trigonal HfPtS₄ in P3̄m1, under biaxial strain of -1% in the (0001) plane
functional: SevenNet-0+D3(BJ) (machine-learned potential)
remark: without LO-TO splitting
top optical phonon: 347 cm-1

tetragonal MoRh₃Ga₂ in P4/mmm
functional: PBEsol
remark: without LO-TO splitting
top optical phonon: 242 cm-1